DFT results

According to TASK, interstitial H near the interface of orthorhombic Hf0.5Zr0.5O2(100) on amorphous SiO2 (4.0 Å into the orthorhombic Hf0.5Zr0.5O2 from interface 2, bonded to 1 O at charge +1, bonded to 2 Hf + 1 Zr at charge -1) (remark: one site in one model; a metastable level in HSE06; the H stays a proton, with its electrons on the stack's own atoms; the same calculation in HSE06 missed its lab check) has a trap energy above the o-Hf₀.₅Zr₀.₅O₂ valence band maximum, +1/0 transition of 4.66 eV and a trap energy above the o-Hf₀.₅Zr₀.₅O₂ valence band maximum, 0/-1 transition of 2.43 eV.